Simulation summary

Formula & System & Method & Remark & Theoretical Ē_IB,maj − E$_{VBM}$ of the lowest in-gap impurity band [eV] & Theoretical onset of the lowest majority-spin impurity band in the gap relative to E$_{VBM}$ [eV] & Theoretical upper edge of the lowest majority-spin in-gap impurity band above the VBM [eV] & Occupation of the lowest in-gap majority-spin impurity band [%] & Fraction on V of the lowest majority-spin impurity band in the gap [%] & Share on V's neighbours of the lowest majority-spin impurity band in the gap [%] \\
\hline
P63mc 4H-SiC with 1.56% substitution of Si by V (7.6×10²⁰ cm⁻³) & neutral dopants periodically arranged on quasi-cubic sites (4 C neighbors, C$_{s}$ symmetry), undoped lattice constants from r2SCAN, SOC omitted & HSE06 on r²SCAN geometries & not checked against measurements; another form is close in energy, and other methods may prefer it & 0.29 & 0.27 & 0.35 & 100 & 70 & 8 \\
β-Ga2O3 (C2/m) with V on 4.17% of the Ga sites (1.6×10²¹ cm⁻³) & periodic array of neutral dopants, site beside 6 O, at the undoped r2SCAN lattice, site symmetry m, no spin-orbit coupling & TASK on r²SCAN geometries & not checked against measurements & 2.36 & 2.34 & 2.38 & 100 & 88 & 7 \\